First-principles data

LAK on r²SCAN geometries gives an O atom (bonded to 2 In, 1 Ga and 1 Zn; 2.87 Å from the defect) at an O vacancy holding one H (charge +1; as H on metal; the missing O was bonded to 2 In and 2 Zn; nearest metals In at 1.9 Å, In at 2.4 Å, Zn at 2.8 Å, Zn at 2.8 Å and Zn at 3.0 Å) in a-InGaZnO4 (cooling rate 270 K/ps) (remark: such values missed their lab check; a learned potential made the glass) a C_Q(¹⁷O) of -3.14 MHz.
HSE06 on r²SCAN geometries gives an O atom (bonded to 4 Zn; to 5 Zn without the defect; 2.49 Å from the defect) at an O vacancy (charge +2; the missing O was bonded to 4 Zn; nearest metals Zn at 2.1 Å, Zn at 2.5 Å, Zn at 2.6 Å, Zn at 2.7 Å and Zn at 3.7 Å) in amorphous In-Zn mixed oxide with a molar In-to-Zn ratio of 1:5 (remark: such values missed their lab check; a learned potential made the glass; includes a lasting rearrangement of the glass) a C_Q(¹⁷O) of 6.08 MHz.
LAK on r²SCAN geometries predicts that an O atom (bonded to 2 Ga and 2 Zn; 2.91 Å from the defect) at an O vacancy holding two H (charge +2; as one H on metal and a hydroxyl; the missing O was bonded to 3 In and 1 Ga; nearest metals Ga at 1.8 Å, In at 2.3 Å, In at 2.5 Å, In at 2.5 Å and Ga at 3.6 Å) in amorphous In-Ga-Zn oxide (In:Ga:Zn = 2:1:2) (remark: such values missed their lab check; a learned potential made the glass) has a C_Q(¹⁷O) of 4.12 MHz.
LAK on r²SCAN geometries gives an O atom (bonded to 1 In, 1 Ga and 1 Zn; to 1 In and 3 Zn without the defect; 2.09 Å from the defect) at an O vacancy (charge +2; the missing O was bonded to 1 Ga and 3 Zn; nearest metals Zn at 1.8 Å, Zn at 2.3 Å, Zn at 2.3 Å, Ga at 2.3 Å and Ga at 3.2 Å) in a-In–Ga–Zn–O with cation ratio In:Ga:Zn = 1:1:4 (remark: such values missed their lab check; a learned potential made the glass; includes a lasting rearrangement of the glass) a C_Q(¹⁷O) of 3.35 MHz.